Calculations on Ba<sub>3</sub>SrTa<sub>2</sub>S<sub>9</sub> (space group P-3m1, no. 164) with DFT-r2SCAN yield a directional harmonic mean hole mass ⟨1/m<sub>h</sub>*⟩⁻¹ of 0.786 m_0.

Calculations on BeCdZn<sub>2</sub>Se<sub>4</sub> (space group Pmm2, no. 25) with TASK yield a directional harmonic mean hole mass ⟨1/m<sub>h</sub>*⟩⁻¹ of 0.377 m_0.

With DFT (LDA), we obtain for InGaAl2Sb2As2 (space group Cm) (remark: doubtful: the gap is so narrow that the bands may be inverted) a directional harmonic mean hole mass ⟨1/m<sub>h</sub>*⟩⁻¹ of 0.062 m_0.

With SCAN, we obtain for Pb<sub>5</sub>SnTe<sub>6</sub> (space group C2/m, no. 12) a directional harmonic mean hole mass ⟨1/m<sub>h</sub>*⟩⁻¹ of 0.097 m_0.

Calculations on Cd<sub>2</sub>Pb<sub>2</sub>SSe<sub>3</sub> (space group P3m1, no. 156) with TASK yield a directional harmonic mean hole mass ⟨1/m<sub>h</sub>*⟩⁻¹ of 0.820 m_0.

With r2SCAN+D3(BJ), we obtain for calcium indate (space group Fd-3m, no. 227) (remark: doubtful) a directional harmonic mean hole mass ⟨1/m<sub>h</sub>*⟩⁻¹ of 1.799 m_0.

With revTPSS, we obtain for TlGeSbI6 (space group P312) a directional harmonic mean hole mass ⟨1/m<sub>h</sub>*⟩⁻¹ of 0.404 m_0.

With TASK, we obtain for Li<sub>2</sub>CuPS<sub>4</sub> (space group I-4, no. 82) (remark: doubtful) a directional harmonic mean hole mass ⟨1/m<sub>h</sub>*⟩⁻¹ of 1.968 m_0.

With DFT-PBEsol, we obtain for Sn2PbSiO8 (space group C2/m) (remark: doubtful: the gap is so narrow that the bands may be inverted) a directional harmonic mean hole mass ⟨1/m<sub>h</sub>*⟩⁻¹ of 1.588 m_0.

Calculations on BeAg2TiSe4 (space group I-42m, No. 121) with r2SCAN+D3(BJ) yield a directional harmonic mean hole mass ⟨1/m<sub>h</sub>*⟩⁻¹ of 1.827 m_0.

With DFT-HSE06, we obtain for Al<sub>3</sub>P<sub>2</sub>N (space group P-4m2, no. 115) (remark: doubtful) a directional harmonic mean hole mass ⟨1/m<sub>h</sub>*⟩⁻¹ of 0.540 m_0.

Calculations on SrAg<sub>2</sub>Se<sub>2</sub> (space group P-3m1, no. 164) with DFT (LDA) (remark: doubtful: the gap is so narrow that the bands may be inverted) yield a directional harmonic mean hole mass ⟨1/m<sub>h</sub>*⟩⁻¹ of 0.132 m_0.